1. orthorhombic Ga2Ca3P4 (Pnnm): r2SCAN meta-GGA average Ca vibrational frequency ωav 177 cm⁻¹, average Ga vibrational frequency ωav 162 cm⁻¹, average P vibrational frequency ωav 254 cm⁻¹
2. orthorhombic Cr2VC (Cmcm): r2SCAN meta-GGA average V vibrational frequency ωav 233 cm⁻¹, average Cr vibrational frequency ωav 287 cm⁻¹, average C vibrational frequency ωav 520 cm⁻¹
3. monoclinic VIrO5 (C2/c): r2SCAN meta-GGA average Ir vibrational frequency ωav 197 cm⁻¹, average V vibrational frequency ωav 406 cm⁻¹, average O vibrational frequency ωav 452 cm⁻¹
4. CaZnO2 (Pnma): r2SCAN meta-GGA average Ca vibrational frequency ωav 230 cm⁻¹, average Zn vibrational frequency ωav 179 cm⁻¹, average O vibrational frequency ωav 382 cm⁻¹
5. triclinic AlBiBr6 (P-1): r2SCAN+rVV10 average Bi vibrational frequency ωav 77 cm⁻¹, average Al vibrational frequency ωav 338 cm⁻¹, average Br vibrational frequency ωav 102 cm⁻¹
6. tetragonal PdFr2Cl5 (P4/mmm): r2SCAN+rVV10 average phonon frequency ⟨ω⟩ 137 cm⁻¹, Debye temperature from the first moment of the phonon density of states 263 K, largest phonon DOS gap 25 cm⁻¹, zero-point energy correction 25.5 meV per atom, isochoric specific heat capacity (298 K) 0.260 J/g·K
7. orthorhombic ScLaS3 (Pnma): r2SCAN meta-GGA average La vibrational frequency ωav 100 cm⁻¹, average Sc vibrational frequency ωav 216 cm⁻¹, average S vibrational frequency ωav 222 cm⁻¹
8. rhombohedral BiAgBa3O6 (R-3c): r2SCAN meta-GGA average Ag vibrational frequency ωav 74 cm⁻¹, average Ba vibrational frequency ωav 103 cm⁻¹, average Bi vibrational frequency ωav 155 cm⁻¹, average O vibrational frequency ωav 322 cm⁻¹